Calculated properties

crystal, space group, system, theory, result
CdBe4Te5, I-4, temperature: 300, Boltzmann equation in r2SCAN+rVV10, "mean lattice thermal conductivity in r2SCAN with dispersion forces at 300 K 11.8 W/(m K); lattice thermal conductivity in its worst direction at 300 K by the Boltzmann equation in r2SCAN 11.40 W/(m K); ratio of the best direction's lattice thermal conductivity to the worst's at 300 K by the Boltzmann equation in r2SCAN 1.05; mean width of the phonons, as a share of their frequency, at 300 K by the Boltzmann equation in r2SCAN 0.57 %; share of the lattice thermal conductivity that is tunnelling between modes at 300 K by the Boltzmann equation in r2SCAN 0.70 %"
Mg3Al2Se6, "R-3m, #166", temperature: 300, Boltzmann equation in r2SCAN+rVV10, "mean lattice thermal conductivity in r2SCAN with dispersion forces at 300 K 4.98 W/(m K); mean width of the phonons, as a share of their frequency, at 300 K by the Boltzmann equation in r2SCAN 2.04 %; share of the lattice thermal conductivity that is tunnelling between modes at 300 K by the Boltzmann equation in r2SCAN 3.42 %"